Calculated properties

Mo(CH2CHCH2)Cp(CO)2 adsorbed on Mo(110) by detailed balance with unit sticking on optB88-vdW//rev-vdW-DF2 (remark: the same calculation in rev-vdW-DF2 missed its lab check on binding energies) => log10 of the desorption rate constant in s⁻¹ (200 °C) -32.4, log10 of the desorption rate constant in s⁻¹ (300 °C) -23.2, log10 of the desorption rate constant in s⁻¹ (400 °C) -16.7
monoclinic molybdenum tetraphosphide (C2/c), geometry optimized at the r²SCAN level, axis convention a < c < b by PBEsol => product ρλ of resistivity and mean free path (constant mean free path, from the conductivity's mean over directions) 113 ×10⁻¹⁶ Ω m²
Si(100)-2×1 saturated with one OH and one H per dimer (OH groups aligned on one side of the row), band of the Hf-O stretch of O bonded to Hf and Si (mixed with the motion of the slab's own bonds; Si-O stretch of O bonded to Hf and Si; one mode per cell) at the reacting site after the step O-H* + HfCl4 → O-HfCl3* + HCl, cell area 1.2 nm² by r2SCAN+rVV10 (remark: the product may have lower forms; less sure, as it couples to atoms that were held) => harmonic wavenumber 480 cm-1, harmonic wavenumber with D in place of H 480 cm-1
ThCr2Si2-type SrPd₂Sb₂ (I4/mmm), r2SCAN-optimized geometry by r2SCAN + Boltzmann transport with a constant mean free path (remark: this method missed its lab check; the bands' parts of the mean Hall coefficient nearly cancel, so unequal scattering could change even its sign) => ordinary weak-field Hall coefficient at 295 K (negative if electron-like) (field along a) 1.25 ×10⁻¹⁰ m³/C, ordinary weak-field Hall coefficient at 295 K (negative if electron-like) (field along c) -0.951 ×10⁻¹⁰ m³/C, ordinary weak-field Hall coefficient at 295 K (negative if electron-like) (averaged over directions) 0.513 ×10⁻¹⁰ m³/C
the gas-phase reaction Mo(CO)5(py) → Mo(CO)5 + pyridine, py: pyridine by a collision-limit estimate on r2SCAN-D4//PBE0-D3(BJ) (remark: not checked against measurements) => log10 of an upper bound on the high-pressure rate constant in s⁻¹ (200 °C) 3.4, log10 of an upper bound on the high-pressure rate constant in s⁻¹ (300 °C) 6.1, log10 of an upper bound on the high-pressure rate constant in s⁻¹ (400 °C) 8.0
clean (100) surface of CoO, ligand transfer O* + SF4 → O-SF3* + F*, which hands F to a top Co atom (originally bonded to 5 O), 1.42 nm² surface cell by r2SCAN+rVV10 (remark: not checked against measurements) => reaction energy (from the separated reactants to the product) -1.23 eV, reaction energy (from the separated reactants to the product, at the best site found) -1.60 eV
monoclinic hafnium(IV) oxide, B_Hf defect, charge 0, C1 symmetry, local vibrational mode: the highest of 3, mainly a stretch of O-B by r2SCAN (remark: its lab check passed, but had no case like this) => isotope shift of the harmonic wavenumber (¹⁰B in place of ¹¹B at the defect's B) 46.6 cm-1, isotope shift of the harmonic wavenumber (¹⁸O in place of ¹⁶O at an O 1.36 Å from the defect's B) -12.6 cm-1
InMe3 on the adsorbate-free Cu(100) surface, coverage 0.99 per nm², reacted: split into InCH3 (on Cu) and 2 × CH3 (on Cu), 2 In-C bonds opened by r2SCAN+rVV10 => net Bader charge on the adsorbate's original atoms -0.36 e, work function change on adsorption -0.65 eV
P–Os pair (neutral atoms, isolated), Φ = V/VC, with VC the bare-nucleus Coulomb repulsion, lowest electronic state found by scalar-relativistic r2SCAN (remark: not checked against measurements; lacks spin-orbit coupling, which matters here) => screening function (0.9 Å apart) 0.0107, screening function (1 Å apart) 0.00731, screening function (1.1 Å apart) 0.00493, screening function (1.2 Å apart) 0.00329, screening function (1.3 Å apart) 0.00213, screening function (1.4 Å apart) 0.00125
aqueous acid etch step on an oxidized Sn nitride surface (cluster Sn(OH)₃-NHSn(OH)₃, Sn-N bond hydrolyzed with H₃O⁺), extra explicit H2O: 3, etchant: 1 mol/L, reaction type: hydrolysis by ωB97M-V/SMD//B3LYP-D4 (remark: this method missed its lab check; the change with temperature is unreliable; rough, as its top isn't a saddle; the metal has fewer neighbors than in many solids, so may react far more easily than its film; the metal may hold too few waters; ωB97M-V's barriers on metals are below measured ones; forms with a further bridge, which can be much lower, were left out) => Gibbs energy barrier at 80 °C (largest rise from the reactants or any minimum reached first) 54.4 kJ/mol, log10 of the Eyring rate per bond in s⁻¹ (80 °C, 1 mol/L of etchant) 4.8, Gibbs energy barrier at 160 °C (largest rise from the reactants or any minimum reached first) 54.1 kJ/mol, log10 of the Eyring rate per bond in s⁻¹ (160 °C, 1 mol/L of etchant) 6.4
NEt3 adsorbed on bare TiN(100), molecularly adsorbed at 0.86 per nm² by rev-vdW-DF2 => shortest bond from adsorbate N to surface Ti 2.64 Å
the gas-phase ligand exchange MoI4 + AlCl3 → MoClI3 + AlCl2I by collision-limit rate theory on r2SCAN-D4//ωB97X-D3(BJ) (remark: not checked against measurements; no saddle was found, and the real rate may be far lower) => log10 of an upper bound on the rate constant in cm³ molecule⁻¹ s⁻¹ (100 °C, high-pressure limit) -11.1, log10 of an upper bound on the rate constant in cm³ molecule⁻¹ s⁻¹ (200 °C, high-pressure limit) -10.5, log10 of an upper bound on the rate constant in cm³ molecule⁻¹ s⁻¹ (300 °C, high-pressure limit) -10.2, log10 of an upper bound on the rate constant in cm³ molecule⁻¹ s⁻¹ (400 °C, high-pressure limit) -10.0